Calculated properties

PBEsol + Landauer transport run on Cl substituting for Al at the Σ7 (321)[-111] symmetric tilt grain boundary in CsCl-type NiAl, 3.26 solute atoms per nm² (remark: the same calculation in r2SCAN missed its lab check on pure metals' clean boundaries; the solute changed the boundary's structure; may not be converged) finished: solute-induced increase in specific grain boundary resistance = 0.232 fΩ m², specific resistance = 0.941 fΩ m², mean probability of electron backscattering at the interface = 49.7 %, G/A (Landauer) = 0.5279 ×10¹⁵ S/m²
LDA + Landauer transport run on Mn solute at the (10-12)[1-210] STGB in hcp Ru, substituting for Ru, 2.92 solute atoms per nm² (remark: the same calculation in r2SCAN missed its lab check on pure metals' clean boundaries; what a magnetic solute adds depends strongly on the functional; the functionals differ on the solute's moment; may not be converged; its magnetic state is unsure) finished: solute-induced increase in specific grain boundary resistance = -0.025 fΩ m², specific resistance = 0.514 fΩ m², mean probability of electron backscattering at the interface = 47.1 %, G/A (Landauer) = 0.9179 ×10¹⁵ S/m²
LDA + Landauer transport run on Mn on the Si site at the (110) twin boundary in MnP-type NiSi, 1.47 solute atoms per nm² (remark: the same calculation in r2SCAN missed its lab check on pure metals' clean boundaries; what a magnetic solute adds depends strongly on the functional; may not be converged) finished: solute-induced increase in specific grain boundary resistance = 0.17 fΩ m², specific resistance = 1.31 fΩ m², mean probability of electron backscattering at the interface = 44.9 %, G/A (Landauer) = 0.3417 ×10¹⁵ S/m²
LAK + Landauer transport run on asymmetric CSL boundary of fcc Rh with an C interstitial, Σ75, 52.2°, (3 -4 0)/(2 -11 10), site ranked 1 of 141 from the most stable by a learned potential, 0.92 solute atoms per nm² (remark: the same calculation in r2SCAN missed its lab check on pure metals' clean boundaries) finished: solute-induced increase in specific grain boundary resistance = 0.001 fΩ m², specific resistance = 0.404 fΩ m², mean electron reflection probability for incidence from the (3 -4 0) grain = 48.8 %, mean electron reflection probability for incidence from the (2 -11 10) grain = 48.4 %, G/A (Landauer) = 1.204 ×10¹⁵ S/m²
PBEsol + Landauer transport run on Ru at the Σ11 (113)[1-10] symmetric tilt grain boundary in fcc Ir, substituting for Ir, 1.17 solute atoms per nm² (remark: the same calculation in r2SCAN missed its lab check on pure metals' clean boundaries; the solute hardly binds there; the solute's site lies off the boundary plane; may not be converged) finished: solute-induced increase in specific grain boundary resistance = 0.007 fΩ m², specific resistance = 0.286 fΩ m², mean probability of electron backscattering at the interface = 37.0 %, G/A (Landauer) = 1.293 ×10¹⁵ S/m²
PBEsol + Landauer transport run on substitutional Ru on Al sites at the θ-CuAl2 (101)[010] symmetric tilt boundary, 1.08 solute atoms per nm² (remark: the same calculation in r2SCAN missed its lab check on pure metals' clean boundaries; a lower structure of the clean boundary exists; may not be converged) finished: solute-induced increase in specific grain boundary resistance = 0.093 fΩ m², specific resistance = 0.730 fΩ m², mean probability of electron backscattering at the interface = 42.5 %, G/A (Landauer) = 0.5818 ×10¹⁵ S/m²
PBEsol + Landauer transport run on Ti-doped Σ9 (114)[1-10] symmetric tilt grain boundary in bcc Mo, substituting for Mo, 4.75 solute atoms per nm² (remark: the same calculation in r2SCAN missed its lab check on pure metals' clean boundaries; may not be converged) finished: solute-induced increase in specific grain boundary resistance = 0.041 fΩ m², specific resistance = 0.880 fΩ m², mean probability of electron backscattering at the interface = 52.7 %, G/A (Landauer) = 0.5993 ×10¹⁵ S/m²
LAK + Landauer transport run on interstitial N at the Σ3 (112)[1-10] symmetric tilt grain boundary in L12 Al3Sc, 0.61 solute atoms per nm² (remark: the same calculation in r2SCAN missed its lab check on pure metals' clean boundaries; may not be converged) finished: solute-induced increase in specific grain boundary resistance = 0.13 fΩ m², specific resistance = 1.91 fΩ m², mean probability of electron backscattering at the interface = 51.7 %, G/A (Landauer) = 0.2712 ×10¹⁵ S/m²
r2SCAN + Landauer transport run on RuAl (CsCl structure) Σ3 (112)[1-10] STGB containing Ni substituted for Ru, 4.59 solute atoms per nm² (remark: this method missed its lab check on pure metals' clean boundaries; the solute hardly binds there; the solute's site lies off the boundary plane; the solute changed the boundary's structure; may not be converged) finished: solute-induced increase in specific grain boundary resistance = 0.494 fΩ m², specific resistance = 1.15 fΩ m², mean probability of electron backscattering at the interface = 61.1 %, G/A (Landauer) = 0.5317 ×10¹⁵ S/m²
r2SCAN + Landauer transport run on interstitial O impurity at an asymmetric Σ27 grain boundary in fcc Cu, (1 -4 1)/(-11 -4 5), misorientation 35.4°, site ranked 30 of 91 from the most stable by a learned potential, 1.23 solute atoms per nm² (remark: this method missed its lab check on pure metals' clean boundaries) finished: solute-induced increase in specific grain boundary resistance = 0.153 fΩ m², specific resistance = 0.320 fΩ m², mean probability of electron backscattering at the interface = 26.5 %, G/A (Landauer) = 0.8305 ×10¹⁵ S/m²
LAK + Landauer transport run on C54 TiSi2 (011) twin boundary with Ru substituting for Si, 0.88 solute atoms per nm², with a the shortest axis and c the longest (remark: the same calculation in r2SCAN missed its lab check on pure metals' clean boundaries; may not be converged) finished: solute-induced increase in specific grain boundary resistance = 0.326 fΩ m², specific resistance = 1.14 fΩ m², mean probability of electron backscattering at the interface = 41.2 %, G/A (Landauer) = 0.3619 ×10¹⁵ S/m²